Computed values

## orthorhombic La3InGe (Fmmm), (110)-oriented surface, 11.6 Å thick layer
r2SCAN+D3(BJ)-ATM results
remark: doubtful: it includes the strain energy of another functional's geometry
surface energy: 1.20 J m⁻²

## rhombohedral KTaO3 (R-3), (10-11)-oriented surface, 13.6 Å thick layer
r2SCAN+SOC results
surface energy: 0.59 J m⁻²

## tetragonal MoGeO4 (I41md), (110)-oriented surface, 4.5 Å thick layer
DFT-LDA results
remark: doubtful: it includes the strain energy of another functional's geometry
surface energy: 0.95 J m⁻²

## Zr3Pd5 (P4/mmm), (110) surface, 9.7 Å film
PET-MAD-S 1.6 (machine-learned potential) results
surface energy: 1.57 J m⁻²